{"formula": "Ge2Te3 (0001)", "sg": "P-31m", "xc": "r²SCAN+rVV10", "work function [eV]": 5.06}
{"formula": "Mn2CoSn", "sg": "Imm2", "case": "(010) surface", "xc": "r²SCAN", "work function [eV]": 4.40}
{"formula": "CaCu4P3", "sg": "P4/mmm", "case": "(102) surface", "xc": "r²SCAN", "work function [eV]": 4.37}
{"formula": "CaAgZn (001)", "sg": "C2/m", "xc": "r²SCAN", "work function [eV]": 2.89}